According to ωB97M(2) with measured sublimation enthalpies, the reaction Ni(tmeda)Cl2(g) + [Al(CH3)3]2(g) → Ni(s) + 2 Al(CH3)2Cl(g) + tmeda(g) + C2H2(g) + 2 H2(g) (tmeda: tetramethylethylenediamine) (remark: the same calculation in ωB97M-V missed its lab check) has a Δ_rH(298 K) of 2.78 eV. According to r2SCAN on HSE06 geometries, the N_O-Si_Ga complex in InGaZnO4 [#10] (Ga and Zn ordered in rows, charge +1, spin 1/2, on the O site with 2 Ga and 2 Zn at a mean 2.03 Å, about C1 symmetry) has a net unpaired spin on all gallium atoms combined of -0.01 electrons, a net unpaired spin on all indium atoms combined of 0.00 electrons, a net unpaired spin on all nitrogen atoms combined of 0.79 electrons, a net unpaired spin on all oxygen atoms combined of 0.20 electrons, a net unpaired spin on all silicon atoms combined of -0.01 electrons and a net unpaired spin on all zinc atoms combined of 0.02 electrons. According to transition-state theory on r2SCAN+rVV10, the reaction N-H* + HfCp2Cl2 → N-Hf(C5H5)2Cl* + HCl (HfCp2Cl2 = dichlorobis(cyclopentadienyl)hafnium) at a full inhibitor layer of acetic acid (bound by AcOH + NH2* → C2H3O2* + NH3; 4.3 per nm²), less one molecule per cell, on a-Si3N4 with an areal density of 4.3 per nm² for NH2 and 4.3 per nm² for NH (1.16 nm² cell, gas at 10 Pa) (remark: not checked against measurements; its edge-sharing tetrahedra may be unusually reactive; one patch of a glass that a learned potential made; the slab has a lower form; with estimated vibrations) has a log10 of the forward prefactor in s⁻¹ at 250 °C, with the adsorbed state as the initial state of 11.3 and a log10 k_fwd (k_fwd in s⁻¹, adsorbed reactant) at 250 °C of -17.2. At the HSE06 on r2SCAN geometries level, a Zn atom (bonded to 5 O; 3.57 Å from the defect) at interstitial H (charge +1; as a hydroxyl; nearest metals Zn at 2.3 Å, Zn at 2.4 Å, Ga at 2.5 Å, Zn at 2.5 Å and Zn at 2.6 Å) in a-GaZnO (Ga:Zn = 1:2) (remark: such values missed their lab check; a learned potential made the glass; the sign means little, as η is near 1) shows a ⁶⁷Zn quadrupolar coupling constant C_Q of 12.2 MHz. At the r2SCAN ΔSCF on r2SCAN+rVV10 geometries level, a C atom (in C2H5O; bonded to 2 H, O and C) of reacted MeCHO (turned into C2H5O (with H from the slab, on Si)) on silicon (100) surface in the 2×1 reconstruction with one hydrogen atom bonded to each dimer atom (coverage 0.85 per nm²) (remark: not checked against measurements; other products may be lower) shows a core-level C 1s binding-energy shift (relative to C bonded to H, O and C in gaseous MeCHO) of -3.17 eV, an initial-state part of the C 1s shift (relative to C bonded to H, O and C in gaseous MeCHO) of -0.84 eV and a final-state (screening) part of the C 1s shift (relative to C bonded to H, O and C in gaseous MeCHO) of -2.33 eV. At the r2SCAN+rVV10 level, the reaction Si-N + H2O → Si-OH + H-N of one molecule with one Si-N bond in SiN:H (Si-rich, amorphous, H content 13 at.%, model Si52N56H16) (at one 1.75 Å bond picked as typical, with the attacked Si bonded to 1 H and 3 N, and the leaving N to 3 Si at angles of 108° and 125° to the bond) (remark: the glass is a bond-switching model; the attacked bond doesn't fully break) shows a ΔZPE‡ relative to the separated gas molecule and glass host of -0.01 eV and a ZPE-corrected minus uncorrected reaction energy (both measured from the free gas and the empty glass) of 0.13 eV. According to RPBE ΔSCF on r2SCAN+rVV10 geometries, a Cl atom (bonded to B, and to Ni of the surface) of intact adsorbed BCl3 on bare NiSi (010) substrate (Pnma axes, b < a, c) (coverage 0.89 per nm²) (remark: its lab check passed, but had no case like this; the thin slab distorts; the surface is metastable, as it has a lower form; at best metastable, as a reacted form is lower) has a Cl 2p3/2 binding energy (referenced to the Fermi level, calibrated to one measured line) of 199.26 eV. At the r2SCAN-D4//ωB97X-D3(BJ) level, the reaction PdF4(g) → PdF3(g) + F(g) (remark: not checked against measurements) shows a bond dissociation energy at 0 K of 2.22 eV. At the HSE06+rVV10 on r2SCAN+rVV10 geometries level, In single atom + V_S(top) in free-standing 1H-MoS2 monolayer (where it lands from above, in a periodic sheet of 80 atoms) shows a HOMO energy relative to the vacuum level on the atom's side of -5.65 eV and an absolute LUMO level on the vacuum scale, atom side of -4.52 eV. At the ωB97X-D3(BJ) level, the transition state of the gas-phase reaction Hf(CH3O)(MeCp)2(CH3) + C6H5OH → Hf(OC6H5)(MeCp)2(CH3) + CH3OH (singlet path; second reactant: a molecular model of a phenolic hydroxyl; surface modeled: an oxidised carbon mask, or a resist) shows a bond-forming H···O distance of 1.18 Å and a Mayer bond order of the incipient H···O bond of 0.45. At the ωB97M-V/SMD//B3LYP-D4 with 12 explicit outer waters level, the aqueous equilibrium [Sr(H2O)9]²⁺ + C5H7O2⁻ ⇌ [Sr(C5H7O2)(H2O)6]⁺ + 3 H2O (ligand, in any protonation state: acetylacetonate) (remark: this method missed its lab check; the method's mean absolute error on like measurements is 1.8 log units) shows a base-10 logarithm of the binding constant K at 25 °C of 4.0 and a standard-state reaction Gibbs free energy (25 °C) of -22.8 kJ/mol. At the ωB97M-V/SMD//B3LYP-D4 level, the intermediate in the aqueous cleavage of the Si-O bond of SiH-O at a corner of the cage Si4O6, whose other corners bear H (a cluster model of hydrogen silsesquioxane) by HF (3 further explicit waters, etchant at 1 mol/L, associative path; at this point: adduct) shows a WBI(Si–O_leaving) of 0.62, an intrinsic atomic orbital partial charge on the central silicon atom of 1.63 e, an IAO charge on the leaving O of -1.00 e and a WBI of the newly formed Si–F bond of 0.43. At the rev-vdW-DF2 level, the band of the O-H stretch of hydrogen-bonded OH bonded to two Hf (one mode per cell) at the reacting site before the step OH* + aniline → NHPh* + H2O on HfO2(-111) (monoclinic, hydroxylated, terminal OH 2.3/nm², bridging OH 2.3/nm²) (1.3 nm² cell) (remark: such values missed their lab check in r2SCAN+rVV10) shows a harmonic vibrational frequency of 2949 cm⁻¹. According to HSE06 on r2SCAN geometries, an O atom (bonded to 2 In and 1 Zn; 3.35 Å from the defect) at an O vacancy holding two H (charge +2; as one H on metal and a hydroxyl; the missing O was bonded to 3 In and 1 Zn; nearest metals In at 2.1 Å, In at 2.1 Å, In at 2.6 Å, Zn at 2.7 Å and In at 3.6 Å) in amorphous In-Ga-Zn oxide (In:Ga:Zn = 5:1:3) (remark: such values missed their lab check; a learned potential made the glass; includes a lasting rearrangement of the glass) has a ¹⁷O C_Q of 5.48 MHz. According to r2SCAN+rVV10, zinc blende Al0.83Sc0.17N doped with 2.08% Lu on the cation sites (stress-free, one quasi-random Al39Sc8LuN48 cell) has an average QTAIM atomic charge of Al of 2.49 e, an average QTAIM atomic charge of Sc of 1.86 e, an average QTAIM atomic charge of Lu of 1.90 e and an average QTAIM atomic charge of N of -2.37 e. At the r2SCAN+rVV10//rev-vdW-DF2 level, AlH2(Me-amd) adsorbed on Al-terminated RuAl(100) (Me-amd: N,N'-dimethylacetamidinate) (remark: the same calculation in rev-vdW-DF2 missed its lab check) shows a binding energy to the surface (negative if bound) of -2.73 eV and a formation energy relative to Al(s), CH4(g), NH3(g) and H2(g) of 2.03 eV. At the scalar-relativistic MP2 level, an isolated O⁰–Pt⁰ atom pair (lowest electronic state found, head-on collision, by centre-of-mass energy) (remark: not checked against measurements) shows a closest-approach distance at 300 eV of 0.688 Å, a closest-approach distance at 1000 eV of 0.4898 Å and a closest-approach distance at 3000 eV of 0.3316 Å. According to DFT-r2SCAN, Mg on Al's site next to N on O's site in rhombohedral LaAlO3 [R-3c] (charge +3, C1 symmetry, local vibrational mode: the highest of 2 found about its light atoms, mainly a stretch of O-N) (remark: its lab check passed, but had no case like this; the defect has a further local mode, which wasn't calculated) has a harmonic frequency of 1115 cm⁻¹, a harmonic wavenumber after ¹⁴N → ¹⁵N isotopic substitution at the defect N atom of 1094 cm⁻¹ and an ω_harm (¹⁶O→¹⁸O, one O at 1.34 Å from defect N) of 1094 cm⁻¹. At the ωB97M-V//ωB97X-D3(BJ) level, gaseous TaCl5(OH2) (name: aquapentachlorotantalum) shows an E(cation, optimized) − E(cation, neutral geometry) of -0.96 eV and a ΔE_relax (anion, neutral geometry → anion geometry) of -0.37 eV. According to LDA on r2SCAN+rVV10 geometries, a shorted capacitor of tetragonal (P4mm) PbTiO3 (001) between Ir-ended IrAl(001) electrodes (16 cation planes thick, ending in TiO2 below and PbO above, CsCl-type IrAl strained to fit the film, abrupt single-domain model, polarized toward the top interface) (remark: not checked against measurements; the electrode is strained by up to 8.3%) has an electric field across the film thickness (negative when opposing the polarisation) of -0.1 MV/cm. According to rev-vdW-DF2, the reaction NiCp(NO)(g) + 2 SiH3CH3(g) → NiSi2(s) + CpH(g) + HCHO(g) + 3/2 H2(g) + CH3(g) + NH3(g) (remark: this method missed its lab check, putting depositions too far uphill) has an electronic reaction energy ΔE_r of -0.32 eV, a free energy of reaction, ΔG_r, at 200 °C and a partial pressure of 1 bar for each gas of -1.82 eV, a free energy of reaction, ΔG_r, at 300 °C and a partial pressure of 1 bar for each gas of -2.13 eV and a free energy of reaction, ΔG_r, at 400 °C and a partial pressure of 1 bar for each gas of -2.44 eV. According to B3LYP-D4/C-PCM, the second intermediate in the aqueous cleavage of the Si-N bond of Si(OH)3-NHSiH3 (a cluster model of silicon nitride) by water (helped by acetic acid) (3 further explicit waters, etchant at 1 mol/L, associative path; at this point: adduct) has a r(Si–N_leaving) of 2.040 Å. At the transition-state theory on rev-vdW-DF2//r2SCAN+rVV10 level, H2 adsorbed on a full inhibitor layer of butanethiol (bound by BuSH + OH* → C4H9S* + H2O; 3.1 per nm²) on amorphous Ta2O5 with 4.7 OH per 100 Å² of surface (1.27 nm² cell, gas at 10 Pa) (remark: r2SCAN+rVV10 missed its lab check on layers' densities and losses; one patch of a glass that a learned potential made; the slab has a lower form) shows a log10 θ_mol,eq (fractional, non-reactive) at 250 °C of -8.9. According to HSE06-D3(BJ) on r2SCAN+rVV10 geometries, one H2O molecule on free-standing graphene with a single-ring six-atom vacancy cluster edged by 6 C-H groups (one H per rim carbon) (remark: r2SCAN+rVV10 missed its lab check on the few such cases measured; partly strain, at r2SCAN+rVV10's lattice constant) has a ΔE_TS for permeation (vs. free gas) of 1.07 eV and a permeation barrier from the physisorbed state of 1.37 eV.